Computed values

DD-PBE0 run on CdZn2STe2 in I-4m2, tetragonal, +3% uniaxial strain along [001] finished: calculated bandgap energy = 1.52 eV
r²SCAN run on La2CuGeAl6 in P4mm, tetragonal finished: E_f = -0.47 eV/atom